Si: silicon with 3 N added, in charge state +1, structure e79817 by r2SCAN -> energy from the start -4.27 eV
HfO2: monoclinic HfO2 with 2 N added and 1 O removed, in charge state −2, structure e32e8a by PBEsol -> energy from the start -2.25 eV